First-principles data

## rhombohedral Cs1 Ir1 S2 in R3m, no. 160
PET-OMat-S (machine-learned potential) results
bulk elastic modulus: 68 GPa

## Ba4Pt in Pm-3m
PBEsol results
ΔEf: -0.35 eV atom⁻¹

## rhombohedral Cd5 S1 Se4 in R3m, no. 160
PBEsol results
CBM effective mass: 0.06 m₀

## orthorhombic Ag1 S1 Se1 Y1 in Cmm2, no. 35
HSE06 results
remark: without LO-TO splitting
highest-frequency Γ mode without LO–TO splitting: 293 cm⁻¹

## trigonal Al1 F4 Ga3 Se4 in P3m1, no. 156, same cell size and shape as AlGa₃S₄F₄
r2SCAN+D3(BJ) results
computed smallest direct gap: 3.564 eV

## monoclinic Bi1 Fe1 O3 in Pm, no. 6
r2SCAN+SOC results
remark: not the ground state
net magnetic moment μ: 1.00 μB/atom
measured: Bi1 Fe1 O3 (perovskite): saturation moment per atom = 0.01 μB (in a saturating field, 5 K, weak ferromagnetism of canted antiferromagnet, epitaxial film, SQUID magnetometry)

## trigonal As1 In2 N1 in P3m1, no. 156
PBEsol results
density of states N(E) averaged over approximately EF ± 0.4 eV: 0.154 states/eV per atom

## rhombohedral Mg1 Te1 in R3m, no. 160, ε_biax = -0.5% in the (0001) plane
r2SCAN results
lattice parameter a: 4.553 Å
cell length c: 33.70 Å
crystallographic density Dx: 3.753 g/cm3
average nearest-neighbour interatomic distance: 2.792 Å
shortest Te–X distance (X in the first shell): 2.791 Å
first-shell Te bond distance (max.): 2.801 Å
measured: unstrained Mg1 Te1 (phase not stated): density = 3.86 g/cm³

## Ag2GaBSe2S2 in C2
PET-OMAD-S (machine-learned potential) results
ΔEf: -0.32 eV atom⁻¹

## tetragonal Nb1 Pt6 Ti1 in P4/mmm, no. 123
HSE06 results
computed band-gap energy: 0.00 eV

## cubic As2 Ga1 in Pa3̄, no. 205
PBEsol results
longitudinal wave speed cL in a polycrystal: 4.247 km s⁻¹
isotropic aggregate VS: 2.167 km s⁻¹
Debye temperature derived from elastic moduli: 266.0 K

## tetragonal Mo2 Si1 in I4/mcm, no. 140
r2SCAN+SOC results
ΔEf: -0.31 eV atom⁻¹